1. orthorhombic Sr<sub>3</sub>P<sub>4</sub> (#43): r2SCAN mass per unit volume 3.51 g cm⁻³, ΔE vs. competing phases -16 meV atom⁻¹, energy of cohesion 3.85 eV atom⁻¹
2. rhombohedral Li<sub>8</sub>SrSi (#166): r2SCAN volume per atom 21.7 Å³/atom
3. monoclinic NbTe<sub>4</sub>I (#12): r2SCAN+D4, averaged at 300 K direction-averaged hole mass 0.82 m0
4. monoclinic Ba<sub>2</sub>TaN<sub>3</sub> (#15): r2SCAN+rVV10 with independent particles and HSE06's gap, at long wavelengths long-wavelength birefringence in the independent-particle approximation 0.062, independent-particle refractive index in the long-wavelength limit 2.38